- Cs2PtCl3F3 in Fmm2, orthorhombic: r2SCAN+SOC (remark: doubtful: the cell and its end members may not have kept one structure) mixing energy relative to Cs2PtF6 and Cs2PtCl6 in the Fm-3m structure 32.77 meV per atom